Simulation summary

| crystal | space group | case | theory | remark | result |
|---|---|---|---|---|---|
| Y₈IrZn₂ | P1̄ | - | GGA-PBEsol | - | average DOS within approximately ±0.4 eV of the Fermi level 0.887 states/eV per atom |
| LaPtCu₄ | P6̄m2 | nickel substituting for platinum, 1 in 6 | HSE06 | - | average DOS within approximately ±0.4 eV of the Fermi level 0.384 states/eV per atom |
| Sr₂NiCuP₂ | P6̄m2 | - | HSEsol | - | average DOS within approximately ±0.4 eV of the Fermi level 0.213 states/eV per atom |
| Zn₃GeSb₄ | I4̄2m | neutral germanium on the zinc site (site 1 of 2), 32-atom cell | r²SCAN+SOC | - | average DOS within approximately ±0.4 eV of the Fermi level 0.375 states/eV per atom |
| Hf₂TiGa₂ | P4/mbm | lithium substituting for gallium, 1 in 12 | GGA-PBEsol | - | average DOS within approximately ±0.4 eV of the Fermi level 1.041 states/eV per atom; electron spin polarization in an energy window around E_F -1.37 %; net spin magnetic moment per cell 7.186 μ_B; largest atomic spin magnetic moment 0.758 μ_B |
| Cr₃Al₄ | I4/mmm | neutral chromium vacancy (8-fold site), 35-atom cell | r²SCAN | - | average DOS within approximately ±0.4 eV of the Fermi level 0.467 states/eV per atom; electron spin polarization in an energy window around E_F -17.81 %; net spin magnetic moment per cell 9.059 μ_B; largest atomic spin magnetic moment 2.369 μ_B |
| ZrPd₆Zn | P4/mmm | neutral palladium vacancy (site 2 of 2), 32-atom cell | optPBE-vdW | - | average DOS within approximately ±0.4 eV of the Fermi level 0.577 states/eV per atom |
| CeCr₄Mn₃O₁₂ | Im3̄ | neutral chromium on the manganese site, 40-atom cell | GGA-PBEsol | not the ground state | average DOS within approximately ±0.4 eV of the Fermi level 0.586 states/eV per atom; electron spin polarization in an energy window around E_F -44.28 %; net spin magnetic moment per cell 45.84 μ_B; largest atomic spin magnetic moment 3.246 μ_B |
| NbWS3Se | - | sheet | GFN1-xTB (tight binding) | - | average DOS within approximately ±0.4 eV of the Fermi level 0.584 states/eV per atom |
| B2 TiRu | Pm3̄m | arsenic substituting for titanium, 1 in 16 | GGA-PBEsol | - | average DOS within approximately ±0.4 eV of the Fermi level 0.301 states/eV per atom |
| ordered YAs₀.₇₅Sb₀.₂₅ | Cmmm | - | HSE06 | - | average DOS within approximately ±0.4 eV of the Fermi level 0.079 states/eV per atom |
| L12 NbRu₃ | Pm3̄m | lutetium substituting for niobium, 1 in 8 | MS1 | - | average DOS within approximately ±0.4 eV of the Fermi level 1.106 states/eV per atom |
| cubic titanium carbide | - | niobium substituting for titanium, 1 in 27 | SG4 | - | average DOS within approximately ±0.4 eV of the Fermi level 0.170 states/eV per atom |
| CaLaBi₆ | P4/mmm | arsenic substituting for bismuth (next to 8 Bi and 4 Ca), 1 in 24 | r²SCAN+SOC | - | average DOS within approximately ±0.4 eV of the Fermi level 0.576 states/eV per atom |
| PtAg₃ | Pm3̄m | copper substituting for platinum, 1 in 8 | HSE06 | - | average DOS within approximately ±0.4 eV of the Fermi level 0.212 states/eV per atom |
| ZrNb₃C₃ | R3m | neutral niobium vacancy (site 3 of 3), 28-atom cell | r²SCAN-L | - | average DOS within approximately ±0.4 eV of the Fermi level 0.524 states/eV per atom |
| SrPd₂Bi | R3̄m | - | r²SCAN | doubtful | average DOS within approximately ±0.4 eV of the Fermi level 0.438 states/eV per atom |
| NbPt₉Zn₂ | P4/mmm | - | r²SCAN | - | average DOS within approximately ±0.4 eV of the Fermi level 0.586 states/eV per atom |
| Ca₄Rh₃H₁₂ | Im3̄m | - | r²SCAN | - | average DOS within approximately ±0.4 eV of the Fermi level 0.136 states/eV per atom |
| Ta₂W₂SSe₇ | P3m1 | antimony substituting for selenium (site 3 of 7), 1 in 21 | optB88-vdW | - | average DOS within approximately ±0.4 eV of the Fermi level 0.507 states/eV per atom |
| Co₃Si | P6₃/mmc | ruthenium substituting for cobalt, 1 in 18 | r²SCAN | - | average DOS within approximately ±0.4 eV of the Fermi level 1.075 states/eV per atom |
| TiCu₂Sb | P4/mmm | neutral titanium vacancy, 32-atom cell | LDA | - | average DOS within approximately ±0.4 eV of the Fermi level 0.536 states/eV per atom |
| Ni2Al3 | I4/mmm | - | HISS | - | average DOS within approximately ±0.4 eV of the Fermi level 0.181 states/eV per atom |
| BaRu₂O₆ | P3̄1m | chlorine substituting for oxygen, 16.7% Cl | r²SCAN | doubtful: the average over energy may be far from the value at the Fermi level itself, and can even change the other way | average DOS within approximately ±0.4 eV of the Fermi level 0.537 states/eV per atom |